At the r2SCAN, of the electrons alone, at long wavelengths level, CsPtTlP₂ (Cmcm) shows an optical anisotropy Δn of 0.902 and an index of refraction of 3.574.
According to r2SCAN, LiSrBr₃ (R3c) has an ε_s of 9.
According to HSE06, NaBeSi2P (P3m1) has a computed energy gap of 1.2 eV.
According to DD-r2SCANH with spin-orbit coupling, RbTlC₄O₄ (C2/m) has a computed energy gap of 4.2 eV.
At the r2SCAN+rVV10 level, KAuSe (Cmcm) shows a total magnetic moment per atom of 0.0 Bohr magnetons per atom.
According to r2SCAN+rVV10, BaIr₂P₂ (I4/mmm) has a total solar absorptance of a smooth, flat surface of 56 %, a plasmonic figure of merit −ε′/ε″ at 633 nm of 0.00, a reflectance (633 nm) of 39 %, a luminous transmittance in daylight (10 nm film) of 39 %, a ΔR between polarizations at 633 nm of 2 points and an ω_p,mid/ω_p,max (principal values) of 1.
According to HSE06, KLuO₂ (R3̄m) has a ΔH_f of -2.8 eV per atom.
According to r2SCAN, LiNbWO6 (R3) has a density of 6.01 g/cm3, a decomposition energy (negative if stable) of 12 meV/atom and a cohesive energy of 6.24 eV per atom.
At the G0W0@r2SCAN (with r2SCAN's spin-orbit coupling added) level, BeB2Te4 (I-4) shows a smallest direct bandgap in single-shot GW (G₀W₀) with spin–orbit effects of 2.09 eV and a computed direct QP gap minus fundamental QP gap (G_0W_0, SOC included) of 0.55 eV.
According to phonons alone in r2SCAN, at 300 K, Lu₃TlN (Pm3̄m) has a r2SCAN electron mean free path at 300 K of 9.3 nm.
At the r2SCAN+D4 level, Bi₄HgS₂I₂ (C2/m) shows an electron density-of-states effective mass of 0.37 m0, a minimum energy separation to the next conduction band for states near the CBM of 0.20 eV, a lightest principal electron mass of 0.16 m0, a maximum directional electron effective mass of 0.99 m0, a vertical energy gap from the conduction band edge to the next band up of 0.39 eV and a hole density-of-states effective mass of 3.76 m0.
According to r2SCAN, PdCu₂H₂ (P3̄m1) has a total magnetic moment per atom of 0.0 Bohr magnetons per atom.
At the r2SCAN level, Sr(OH)F (Pmn2₁) shows a cell volume per atom of 15 A^3/atom.
At the r2SCAN level, CaVO₂N (P4mm) shows a ΔH_f of -2.4 eV per atom.
At the PBEsol level, BaNdO(BO₃) (P6̄m2) shows an energy to promote an f electron to empty band states (Hubbard-I limit) of 6.4 eV.
According to PBEsol, CaGa3 (Pm-3m) has a density of 5.39 g/cm3 and a density of states at the Fermi level of 0.38 per eV per atom.
According to r2SCAN, GeP₂ (Pmc2₁) has a cell volume per atom of 24 A^3/atom.
According to r2SCAN, for the best-conducting or the mean polarisation, SrSbSeF (P4/nmm) has a lowest plasmon resonance energy (max-conductivity or avg. polarization) of 3.16 eV.
At the r2SCAN level, GaAlF₆ (Imma) shows a cell volume per atom of 15 A^3/atom.
At the r2SCAN+rVV10 level, HfSeS (F4̄3m) shows a cell volume per atom of 24 A^3/atom.
At the r2SCAN's bands fitted to HSE06's (with spin-orbit coupling) level, ZnBe₄S₅ (Cmc2₁) (temperature: 300, bands: hse06, carriers: holes, doping: 19) shows a bandgap of the input band structure (HSE06 with SOC) of 4.72 eV.
At the PBEsol with the coupling to phonons level, BaCaAl₂Si₂ (P6̄m2) shows an electronic heat capacity coefficient γ_el of 6.86 mJ/(mol K²).
At the r2SCAN+rVV10, from the optical spectrum level, Sc₃RhC₄ (Immm) shows a Drude plasma frequency of 3.54 eV.
At the r2SCAN level, Ni2ZnGa (Fm-3m) shows a cell volume per atom of 12 A^3/atom.
At the r2SCAN+rVV10 level, Y3CuO6 (Cmmm) shows a ΔH_f of -3.1 eV per atom.
According to r2SCAN, of the electrons alone, SnICl (Pnma) has an optical anisotropy Δn of 0.370 and an index of refraction of 2.460.
According to HSE06, Ra₂BiNbO₆ (R3̄) has a computed lowest direct bandgap of 3.36 eV.
According to r2SCAN, CaMg₂Cd₂ (P4/mbm) has a density of 4.26 g/cm3, a decomposition energy (negative if stable) of 91 meV/atom, a cohesive energy of 1.66 eV per atom and a density of states at the Fermi level of 0.44 per eV per atom.
At the r2SCAN level, NaLi₂Sn₂ (P4/mbm) shows a density of 3.95 g/cm3, a decomposition energy (negative if stable) of 50 meV/atom, a cohesive energy of 2.45 eV per atom and a density of states at the Fermi level of 0.25 per eV per atom.
At the r2SCAN+rVV10, averaged at 300 K level, Li₃PbI₅ (Cm) shows an average effective mass of holes of 0.60 m0.
According to r2SCAN, Ac(CN2)Cl (P21/m) has a density of 5.78 g/cm3, a decomposition energy (negative if stable) of -65 meV/atom and a cohesive energy of 5.92 eV per atom.
At the r2SCAN level, α-SrUO₄ shows a high-frequency dielectric constant of 5.63, a frequency of the lowest Γ-point optical mode of 126 cm-1 and a highest Γ-point phonon frequency including LO–TO splitting of 751 cm-1.